Computed values

Crystal  Symmetry  Functional  Highest polar longitudinal frequency [cm-1]
LiPdAlF6  P-31c, no. 163  r²SCAN and HSE06  712